[optB86b-vdW on r2SCAN geometries] RhAl [#221], vacancy-mediated migration of Li, substitutional on the Rh site, paired with a Rh vacancy, chemical potentials limited by the elemental phases or spontaneous vacancy formation, competing compounds neglected (remark: the same calculation in r2SCAN missed its lab check; an upper bound; diffusion in real samples may be far faster): E_a for diffusion, equilibrium c_v, Rh-rich = 5.00 eV, E_a for diffusion, equilibrium c_v, Al-rich = 3.27 eV
[HSE06 ΔSCF on r2SCAN+rVV10 geometries] bare monoclinic-phase HfO₂ (001) substrate, F atom (in C5HF6O2; bonded to C; F-C 1.35 Å; one of 3 alike) of reacted hexafluoroacetylacetone (enol) (split into C5HF6O2 (on Hf and O) and H (on O)), surface coverage 0.95 nm⁻² (remark: its lab check passed, but had no case like this; the surface is metastable, as it has a lower form; other products may be lower): BE(F 1s) relative to E_vac of the surface prior to adsorption (single-line experimental calibration) = 692.65 eV
[r2SCAN+rVV10] perovskite BaTiO₃ where K substitutes for 4 Ba and Ta substitutes for 4 Ti, per 8 formula units, one SQS, stress-free, space group Cc (remark: not checked against measurements): ⟨Ta–X⟩ bond length = 1.991 Å, d_min of Ta bonds = 1.941 Å, effective coordination number of Ta = 6, maximum atomic displacement of Ta relative to its ideal position = 0.06 Å, maximum atomic displacement of O relative to its ideal position = 0.09 Å
[transition-state theory on PBEsol] sulfur adatom on molybdenum (211) (remark: the same calculation in r2SCAN+rVV10 missed its lab check on barriers; the prefactor is assumed, and may be tenfold off): rate constant k_hop(25 °C) per path, second easiest direction = 410000 s⁻¹, rate constant k_hop(100 °C) per path, second easiest direction = 1.4e+07 s⁻¹, rate constant k_hop(250 °C) per path, second easiest direction = 8.8e+08 s⁻¹, rate constant k_hop(400 °C) per path, second easiest direction = 9.2e+09 s⁻¹